First-principles data

## PH3 adsorbed on hydroxylated wurtzite ZnO(10-10), with 3.0 terminal OH, 3.0 bridging OH and 3.0 H2O per nm², intact molecule, surface coverage 0.75 nm^-2
r2SCAN+rVV10 results
smallest interatomic distance between non-bonded adsorbate P and surface Zn atoms: 3.55 Å
largest change in P–H bond distance upon adsorption: -0.005 Å